Within DFT-r2SCAN, interstitial O at the interfaces of SiO2 with both polar surfaces of 4H-SiC (0.7 Å into the amorphous SiO2 from interface 1, the Si face, (0001), of 4H-SiC against SiO2, bonded to 1 C + 1 Si at charge +2, bonded to 1 Si at charge -2) (remark: one site in one model; the same calculation in HSE06 missed its lab check) is found to have a transition level above valence band of 4H-SiC (+2/0) of 0.16 eV.